β-Si3N4 (P63/m) (-1% uniaxial strain along [0001]) was studied in HSE06, where its calculated energy gap equals 6.0 eV. Experimentally, unstrained Si3N4 (amorphous) has a band gap of 5.0 eV (stoichiometric).
Within HSE06+D3(BJ), Hf2TiSe6 (R-3, rhombohedral) is found to have a calculated energy gap of 0.4 eV.
Cd2HfSnO6 (R3, rhombohedral) was studied in PBEsol, where its calculated energy gap equals 1.9 eV.
BiGa2Al3As6 (P3m1) (on the lattice of InGa2Al3As6) was studied in PBEsol+SOC (remark: doubtful: the gap is so narrow that the bands may be crossed or inverted), where its calculated energy gap equals 0.1 eV.